Simulation summary

| formula | space group | system | functional | remark | ¹¹B Fermi contact term A_iso [MHz] | ¹¹B anisotropic hyperfine constant b (A∥ = a + 2b) [MHz] |
|---|---|---|---|---|---|---|
| h-boron nitride | P63/mmc, no. 194 | N-on-B antisite, at the measured lattice, charge +1, spin 1/2, about D3h symmetry, nucleus: B with 3 N at 1.42 to 1.48 Å, 2.5 Å from the atom with the most spin, mean of 6 alike | r2SCAN on HSE06 geometries | in a test radical the isotropic part was over 25% off the all-electron value | -3.78 | 0.71 |